First-principles data

Q: What does rev-vdW-DF2 give for surface reaction between adsorbed Ni(acac)2 and O yielding Ni(acac)* and CH3C(O)2CHC(CH3)O* at Ni(111) (acac: acetylacetonate) (remark: this method puts whole depositions too far uphill)?
A: The Δ_rE for separately adsorbed species is 1.36 eV.

Q: What does optB88-vdW//rev-vdW-DF2 give for the reaction RuH* + H* → Ru* + H2* on Al/Ru-terminated RuAl(110) (remark: this method puts whole depositions too far uphill)?
A: The Δ_rE for separately adsorbed species is 0.16 eV.

Task: estimate the RPBE//rev-vdW-DF2 result for the reaction CH2NCH* → CHNCH* + H* on Pt(111) (remark: not checked against measurements).
Answer: Δ_rE for separately adsorbed species 0.18 eV

Task: estimate the optB88-vdW//rev-vdW-DF2 result for CH3CHCH2* → CH2CHCH2* + H* on Ir(211) precovered with 7.3 CO/nm² (1.09 nm² cell) (remark: not checked against measurements; the layer rearranges into a higher form than its reference, and a lower one may exist; the layer rearranges into a lower form than its reference; the layer has a lower arrangement that the search missed).
Answer: Δ_rE for separately adsorbed species -0.17 eV